According to DFT (r2SCAN), the Be_Ga–v_N pair in gallium(III) nitride (GaN) (charge +2, Cs symmetry, local vibrational mode: the highest of 5) has a share of the mode's kinetic energy (on the defect's Be) of 0.54, a share of the mode's kinetic energy (on an N 1.69 Å from the defect's Be, the higher in share of 2 such) of 0.14, a share of the mode's kinetic energy (on an N 1.69 Å from the defect's Be, the lower in share of 2 such) of 0.14, a share of the mode's kinetic energy (on an N 1.71 Å from the defect's Be) of 0.02 and an angle of the motion from the c axis (for the defect's Be) of 90 degrees.